DFT results

La2GeS5 (space group #55)
functional: r²SCAN
lattice parameter along the a axis: 8.014 Å
b: 11.08 Å
cell length c: 3.937 Å
crystal density: 4.851 g/cm³
average nearest-neighbor distance: 2.596 Å
minimum nearest-neighbour distance: 2.401 Å
measured: La2GeS5 (monoclinic, La2GeS5 type, P21/c): density = 4.55 g/cm³ (X-ray density)

Pd12Hf3Mg (space group #123)
functional: r²SCAN
lattice parameter along the a axis: 3.974 Å
cell length c: 15.85 Å

Al2In5Sb7 (space group #1)
functional: r²SCAN
lattice parameter along the a axis: 7.889 Å
b: 7.878 Å
cell length c: 16.40 Å

Ag3RhCa4 (space group #166)
functional: r²SCAN
lattice parameter along the a axis: 5.115 Å
cell length c: 24.95 Å

Sr3ScFe2O9 (space group P-3m1), Ba substituting for Sr (site 2 of 2), 1 in 9
functional: r²SCAN
lattice parameter along the a axis: 5.502 Å
cell length c: 6.760 Å
average of the 12 shortest interatomic distances from the doping site: 2.803 Å
per-atom volume change ΔV/V0: 0.854 %

keithconnite (Pd20Te7)
functional: r²SCAN
lattice parameter along the a axis: 11.94 Å
cell length c: 11.28 Å
measured: a = 11.45, c = 11.4 Å (keithconnite, trigonal)

ZrBa2GeO6 (space group #225)
functional: r²SCAN
lattice parameter along the a axis: 8.087 Å

UYO4 (space group #141), substitutional tungsten on the uranium site, 1/4 substitution
functional: GGA-PBEsol
lattice parameter along the a axis: 5.253 Å
cell length c: 10.41 Å
average of the 8 shortest interatomic distances from the doping site: 2.143 Å
per-atom volume change ΔV/V0: -3.086 %

AlRh2Mg (space group #123)
functional: r²SCAN
lattice parameter along the a axis: 3.012 Å
cell length c: 6.131 Å

θ-Al2O3 (space group C2/m), Fe substituting for Al (4-fold site), 1 in 16
functional: HSE
lattice parameter along the a axis: 11.84 Å
b: 2.916 Å
cell length c: 5.640 Å
average of the 4 shortest interatomic distances from the doping site: 1.857 Å
per-atom volume change ΔV/V0: 1.030 %

PtY4Se2S (space group #10), substitutional lutetium on the yttrium site (next to 1 Pt, 2 S and 3 Se), 1/16 substitution
functional: r²SCAN
lattice parameter along the a axis: 7.080 Å
b: 3.978 Å
cell length c: 7.122 Å
average of the 6 shortest interatomic distances from the doping site: 2.836 Å
per-atom volume change ΔV/V0: -0.376 %

4H-Ag (space group P63/mmc), W substituting for Ag (site 1 of 2), 1 in 36
functional: r²SCAN
remark: doubtful: the k-mesh, or the interpolation on it, may be too coarse
lattice parameter along the a axis: 2.897 Å
cell length c: 9.491 Å